DFT results

Formula  Symmetry  System  Method  Remark  Result
C1 Zr1(210)  Fm3̄m  Zr site 1.06 Å under the highest surface atom, optimized 1×1 slab, 15.8 Å thick, cut between layers with spacing d = 1.05 Å, Zr + C termination at both top and bottom  r2SCAN  -  outward displacement from the ideal bulk position -0.11 Å; lateral displacement relative to the bulk-terminated position 0.07 Å; Bader charge 1.91 e; d_min(Zr-C) 2.169 Å
InAs  F-43m  (100) surface, 18.3 Å slab, relaxed in the 1×1 cell, cut between atomic planes 1.53 Å apart, with In outermost on one side and As on the other, on the side cut with As outermost, for the As atom 2.17 Å below the outermost atom  r2SCAN  the clean faces are a reconstruction, which may need heat to form; may depend on the slab's thickness  outward displacement from the ideal bulk position 0.01 Å; lateral displacement relative to the bulk-terminated position 0.69 Å; Bader charge -0.60 e; nearest-neighbor As-As distance 2.469 Å
Cd1 S1(110)  F4̄3m  Cd site 0.60 Å under the highest surface atom, optimized 1×1 slab, 18.7 Å thick, cut between layers with spacing d = 2.08 Å, Cd + S termination at both top and bottom  r2SCAN  -  outward displacement from the ideal bulk position -0.46 Å; lateral displacement relative to the bulk-terminated position 0.41 Å; Bader charge 0.87 e; d_min(Cd-S) 2.461 Å
Co  P6₃/mmc  [1̄21̄0] step (for a miscut toward (0001)) on the (101̄1) surface, vicinal surface: (101̄2), unreconstructed, step height: one layer, terrace width: 5.5 Å, terrace termination: short d12, edge termination: lowest PBEsol energy, min. CN: 7 (Co), reported site: Co with CN 11, r_cut = 2.92 Å  PBEsol  -  z − z_bulk (z along the outward normal of the vicinal surface) 0.05 Å; average relative bond-length change Δd/d_bulk -0.3 %; mean energy of the filled d states (EF set to zero) -2.12 eV; local magnetic moment 1.54 Bohr magnetons
Al1 Ni1  Pm3̄m  kink in a ledge lying along [11̄1] on the (110) surface plane, bulk-terminated, unreconstructed (6 5 2̄) vicinal slab, kinks every 8.3 Å on 7.7 Å terraces, Al excess of 0.5 atoms per kink over bulk plus terraces, average over 10-fold-coordinated Ni (cutoff 2.98 Å)  PBEsol  -  z − z_bulk (z along the outward normal of the vicinal surface) -0.12 Å; average relative bond-length change Δd/d_bulk -2.0 %; mean energy of the filled d states (EF set to zero) -1.96 eV
Ni  Fm3̄m  open step edge parallel to [112̄] between (111) terraces, Ni atom coordinated by 6 atoms within 2.94 Å, non-reconstructed (354) vicinal with single-height steps separating terraces of width 9.8 Å  PBEsol  -  z − z_bulk (z along the outward normal of the vicinal surface) -0.13 Å; average relative bond-length change Δd/d_bulk -2.7 %; mean energy of the filled d states (EF set to zero) -1.62 eV; local magnetic moment 0.77 Bohr magnetons
Te1 Zn1(110)  F4̄3m  slab thickness 19.5 Å, 1×1 surface unit cell, geometry optimized, interplanar distance at the cut 2.16 Å, mixed Zn/Te termination on both faces, uppermost Te atom  r2SCAN  -  outward displacement from the ideal bulk position 0.20 Å; lateral displacement relative to the bulk-terminated position 0.12 Å; Bader charge -0.55 e; d_min(Te-Zn) 2.585 Å
TiN  Fm-3m  B step (close-packed, with a triangular microfacet) on the Ti-ended (111) surface, unreconstructed, one layer high, from the vicinal (221) surface with terraces 8.6 Å wide, second lowest-energy edge termination in PBEsol at midway chemical potentials, whose least coordinated atom is Ti with 2 neighbours, with 0.33 fewer N atoms per period than the crystal and its terraces would have, for the Ti atom with 4 neighbours within 2.53 Å  PBEsol  -  z − z_bulk (z along the outward normal of the vicinal surface) -0.14 Å; average relative bond-length change Δd/d_bulk -2.1 %; mean energy of the filled d states (EF set to zero) -2.87 eV
LiTaO3  R3c  (10-11) surface, LiNbO3-type structure, 16.9 Å slab, relaxed in the 1×1 cell, a corrugated cut whose sides interlock by 0.60 Å, with O outermost on both sides, on one of the slab's two faces, for the outermost O atom  r2SCAN  may depend on the slab's thickness; the slab may have begun to change phase, so it may depend on the thickness  outward displacement from the ideal bulk position -0.05 Å; lateral displacement relative to the bulk-terminated position 1.95 Å; Bader charge -1.19 e; d_min(O-Ta) 1.792 Å
N1 Ta1(110)  Fm3̄m  relaxed 15.5 Å slab, p(1×1), N and Ta terminations from a cut that shares one atomic plane between the sides, Ta-terminated surface, Ta atom 1.38 Å beneath the outermost atom  r2SCAN  in r2SCAN the structure is unstable, or nearly so, even before it's strained; may depend on the slab's thickness; r2SCAN probably overstates the clean faces' magnetism; the clean faces are a reconstruction, which may need heat to form; the slab may have begun to change phase, so it may depend on the thickness; the slab has begun to turn into another phase  outward displacement from the ideal bulk position 0.00 Å; lateral displacement relative to the bulk-terminated position 0.20 Å; Bader charge 1.40 e; d_min(Ta-N) 2.076 Å
TiO2  I41/amd  (101) surface, anatase structure, 17.6 Å slab, relaxed in the 1×1 cell, cut between atomic planes 1.18 Å apart, with O outermost on both sides, for the Ti atom 1.42 Å below the outermost atom  r2SCAN  may depend on the slab's thickness  outward displacement from the ideal bulk position 0.17 Å; lateral displacement relative to the bulk-terminated position 0.12 Å; Bader charge 2.33 e; d_min(Ti-O) 1.848 Å
C1 W1(011̄2)  P6̄m2  WC-type, 16.1 Å thick, relaxed p(1×1) cell, d(cut) = 0.41 Å, C termination opposite W termination, W side, C at 0.69 Å below the surface-most atom  r2SCAN  r2SCAN probably overstates the clean faces' magnetism  outward displacement from the ideal bulk position -0.02 Å; lateral displacement relative to the bulk-terminated position 0.03 Å; Bader charge -1.41 e; d_min(C-W) 2.155 Å; local magnetic moment 0.02 Bohr magnetons